Simulation summary

r2SCAN with HSE06 band edges predicts that a vacancy on the N sublattice (V_N) in InAlN₂ (space group I-42d, no. 122) (remark: further charges may be stable) has a (+3/+2) charge transition level above the VBM of 0.41 eV, a (+3/+2) charge transition level below the CBM of 2.13 eV, a (+2/+1) charge transition level above the VBM of 0.59 eV, a (+2/+1) charge transition level below the CBM of 1.95 eV, a (+1/0) charge transition level above the VBM of 2.51 eV and a (+1/0) charge transition level below the CBM of 0.03 eV.
r2SCAN+rVV10 with HSE06 band edges gives N on S's site in Ba2P2S6 (space group P21/c) (site 4e at 0.14 0.21 0.96) a (+1/0) charge transition level above the VBM of 0.85 eV, a (+1/0) charge transition level below the CBM of 3.45 eV, a (0/-1) charge transition level above the VBM of 1.32 eV and a (0/-1) charge transition level below the CBM of 2.98 eV.
HSE06 hybrid DFT gives Si incorporated on the As sublattice (Si_As) in skutterudite iridium triarsenide a (0/-1) charge transition level above the VBM of 0.00 eV and a (0/-1) charge transition level below the CBM of 0.75 eV.
r2SCAN with HSE06 band edges gives a N-on-Si antisite (N_Si) in beta-trisilicon tetranitride (space group P6₃/m, no. 176) a (-2/-3) charge transition level above the VBM of 3.93 eV and a (-2/-3) charge transition level below the CBM of 1.84 eV.
HSE06 hybrid DFT predicts that Cd vacancy in CdSc2Se4 (space group Fd-3m) has a (+2/-2) charge transition level above the VBM of 0.37 eV and a (+2/-2) charge transition level below the CBM of 0.99 eV.
DD-RSH-CAM gives Nb incorporated on the W sublattice (Nb_W) in WMoTe₂Se₂ (space group P-6m2, no. 187) a (0/-1) charge transition level above the VBM of 0.07 eV and a (0/-1) charge transition level below the CBM of 0.97 eV.
HSE06 hybrid DFT gives Be vacancy in SrBe2N2 (space group I4/mcm) a (+4/+3) charge transition level above the VBM of 0.07 eV, a (+4/+3) charge transition level below the CBM of 3.00 eV, a (0/-1) charge transition level above the VBM of 1.26 eV, a (0/-1) charge transition level below the CBM of 1.81 eV, a (-1/-2) charge transition level above the VBM of 1.65 eV and a (-1/-2) charge transition level below the CBM of 1.41 eV.
HSE06 hybrid DFT gives S on Sn's site in KSnPS4 (space group P21/c) (remark: further charges may be stable) a (0/-2) charge transition level above the VBM of 1.12 eV and a (0/-2) charge transition level below the CBM of 1.44 eV.